First-principles data

We ran DFT (LDA) on ReSeTe in P-6m2 (remark: doubtful: it includes the strain energy of another functional's geometry) and found that its E_form is 0.1 eV atom⁻¹.
We ran rev-vdW-DF2 on Al2NP in P-6m2 and found that its E_form is 0.1 eV atom⁻¹.
When NiFe in Pm-3m is calculated with DFT (r2SCAN) (remark: doubtful: it includes the strain energy of another functional's geometry), the E_form is 0.0 eV atom⁻¹.
When KTi2CP in P4mm is calculated with DFT-PBE (remark: doubtful: it includes the strain energy of another functional's geometry), the E_form is -0.5 eV atom⁻¹.